Calculated properties

When Ba2Cu3NaO6 in Fmmm is calculated with r²SCAN shifted to the HSE06 gap, the refractive index at long wavelengths is 2.11, the electronic permittivity is 4.46, the refractive index at 589 nm is 2.36, the birefringence at long wavelengths is 0.151, the birefringence at 589 nm is 0.260 and the onset of direct absorption at 1 per μm is 2.13 eV.

When Cs2LiRuH6 in P-3m1 is calculated with r²SCAN shifted to the HSE06 gap, the refractive index at long wavelengths is 1.77, the electronic permittivity is 3.12, the refractive index at 589 nm is 1.81, the birefringence at long wavelengths is 0.022, the birefringence at 589 nm is 0.027 and the onset of direct absorption at 1 per μm is 2.60 eV.

We ran r²SCAN+rVV10 shifted to the HSE06 gap on Pb2SnS4 in Cmmm and found that its refractive index at long wavelengths is 2.91, its electronic permittivity is 8.49, its refractive index at 589 nm is 3.32, its birefringence at long wavelengths is 0.096, its birefringence at 589 nm is 0.249 and its onset of direct absorption at 1 per μm is 1.73 eV.

We ran r²SCAN+rVV10 shifted to the HSE06 gap on AlAsO3 in R-3 and found that its refractive index at long wavelengths is 1.83, its electronic permittivity is 3.34, its refractive index at 589 nm is 1.86, its birefringence at long wavelengths is 0.119, its birefringence at 589 nm is 0.128 and its Abbe number is 39.

We ran r²SCAN shifted to the HSE06 gap on Am3LiO6Ta in R-3c and found that its refractive index at long wavelengths is 2.98, its electronic permittivity is 8.86, its refractive index at 589 nm is 3.40, its birefringence at long wavelengths is 0.081, its birefringence at 589 nm is 0.254 and its onset of direct absorption at 1 per μm is 1.45 eV.

When F9NiPb2Rb3 in P-3m1 is calculated with r²SCAN+U shifted to the HSE06 gap, the refractive index at long wavelengths is 1.62, the electronic permittivity is 2.62, the refractive index at 589 nm is 1.64, the birefringence at long wavelengths is 0.004, the birefringence at 589 nm is 0.004 and the Abbe number is 36.

When AgBiF6Pd in P42nm is calculated with r²SCAN shifted to the HSE06 gap, the refractive index at long wavelengths is 1.75, the electronic permittivity is 3.05, the refractive index at 589 nm is 1.81, the birefringence at long wavelengths is 0.027, the birefringence at 589 nm is 0.020 and the Abbe number is 12.

When CH5N7O3 in C2/c is calculated with r²SCAN+rVV10 shifted to the HSE06 gap, the refractive index at long wavelengths is 1.67, the electronic permittivity is 2.80, the refractive index at 589 nm is 1.70, the birefringence at long wavelengths is 0.212, the birefringence at 589 nm is 0.225 and the Abbe number is 40.

We ran r²SCAN+rVV10 shifted to the HSE06 gap on C14H15NO in P-1 and found that its refractive index at long wavelengths is 1.73, its electronic permittivity is 3.01, its refractive index at 589 nm is 1.77, its birefringence at long wavelengths is 0.229, its birefringence at 589 nm is 0.250 and its Abbe number is 31.

When KNiAl2(PO4)3·2H2O in C2/c is calculated with r²SCAN+U shifted to the HSE06 gap, the refractive index at long wavelengths is 1.57, the electronic permittivity is 2.46, the refractive index at 589 nm is 1.58, the birefringence at long wavelengths is 0.031, the birefringence at 589 nm is 0.032 and the Abbe number is 82.

Experiment gives SrSO4 (celestite, Pnma) a refractive index of 1.63 (at 589 nm) and a size of the birefringence of 0.009 (single crystal, at 589 nm). When SrSO4 (strontium sulfate) in P21/c is calculated with r²SCAN shifted to the HSE06 gap, the refractive index at long wavelengths is 1.63, the electronic permittivity is 2.67, the refractive index at 589 nm is 1.64, the birefringence at long wavelengths is 0.028, the birefringence at 589 nm is 0.030 and the Abbe number is 84.

When CoO6OsRa in P312 is calculated with r²SCAN+U shifted to the HSE06 gap, the refractive index at long wavelengths is 2.45, the electronic permittivity is 5.99, the refractive index at 589 nm is 2.81, the birefringence at long wavelengths is 0.257, the birefringence at 589 nm is 0.352 and the onset of direct absorption at 1 per μm is 1.95 eV.